- zirconium silicate (ZrSiO4) (space group I41/amd), N dopant on an O site next to a P dopant on a Si site (NO–PSi), charge +1, Cs symmetry: RPBE at r2SCAN's lattice mean separation of the defect's phosphorus atom from 3 neighbouring oxygen atoms 1.551 angstrom, N–P bond length at the defect 1.627 angstrom